crystal; symmetry; case; method; remark; top zone-centre optical mode [cm⁻¹]
Rh; R-3m; -; PET-OMAD-S (machine-learned potential); without LO-TO splitting; 221
GaAlSb2; P21/m; -; GGA-PBEsol; without LO-TO splitting; 321
K2SrSnTe4; I-42m; uniaxially strained by -1.5% along [100]; r²SCAN; without LO-TO splitting; 180
titanium digermanide; I4/mmm; -; r²SCAN; without LO-TO splitting; 199